a Si vacancy near the interface of SiO2 on Si0.75Ge0.25(001) strained to Si (5.0 Å into the Si0.75Ge0.25 from interface 1, at a site bonded to 1 Ge + 3 Si) was studied in TASK (remark: one site in one model; shallow levels aren't counted; a nearby site is lower; a lower state of another sort isn't counted), where its stable charge state q at EF = EV (Si0.75Ge0.25) equals 0.00 e and its stable charge state for the Fermi level at the Si0.75Ge0.25 conduction band minimum equals -2 e.